DFT results

DFT (PBEsol) gives CsLiAu2S2 (space group Cccm) a V/N of 24.8 Å³/atom. r2SCAN+rVV10 gives K2Ag3Mn3Te6 (potassium silver manganese telluride) (space group Imm2, No. 44) (remark: the magnetic order is undecided) a maximum on-site magnetic moment of 4.32 μ_B, a saturation magnetization of 0.12 T, a magnitude of the spin polarization at the Fermi level of 67 % and an energy of the lowest non-ferromagnetic order relative to the ferromagnetic state of 0.0 meV per magnetic atom. G0W0 with the Bethe-Salpeter equation (from r2SCAN) gives BBr2H4Y (space group I222, No. 23) (remark: estimated for the indirect exciton, with the direct one at 5.00 eV) a calculated optical gap E_opt from G_0W_0 plus the Bethe-Salpeter equation of 4.78 eV. the RPA on the volume (on PBEsol's orbitals) gives AsBiORa4 (space group I4mm, No. 107) a RPA equilibrium volume of 38.23 Å³/atom.